Simulation summary

With a collision-limit estimate on ωB97M-V//PBE0-D3(BJ), we obtain for the gas-phase reaction AlMe2(OtBu) → AlMe(OtBu) + Me (remark: not checked against measurements) a log10(k∞,max/s⁻¹) at 200 °C of -21.2, a log10(k∞,max/s⁻¹) at 300 °C of -14.3 and a log10(k∞,max/s⁻¹) at 400 °C of -9.5.
With harmonic transition-state theory on RPBE//rev-vdW-DF2, we obtain for the reaction SiH3* → SiH2* + H* on Ni/Si-terminated NiSi(010) (axes b < a < c) (remark: a pose with a barely broken bond is lower) a log10 k_f(200 °C) in s⁻¹ of 8.0, a log10 k_f(300 °C) in s⁻¹ of 8.8 and a log10 k_f(400 °C) in s⁻¹ of 9.4.
With PBE0-D3(BJ)//ωB97X-D3(BJ), we obtain for gaseous Ag(dmae) (name: (2-dimethylaminoethoxo)silver) (remark: not checked against measurements) a VIE of 7.28 eV, an adiabatic ionization potential of 7.08 eV, an electron affinity (vertical) of 0.63 eV, an adiabatic electron affinity EA_ad (anion undergoes rearrangement) of 0.97 eV and a vertical detachment energy of the rearranged negative ion of 1.45 eV.
With ωB97M-V//ωB97X-D3(BJ), we obtain for the gas-phase dissociative ionization e⁻ + GaMe2(OiPr) → GaMe2 + OiPr⁺ (rearranged) + 2 e⁻ (remark: not checked against measurements) an E_th (thermochemical, 0 K) of 9.67 eV.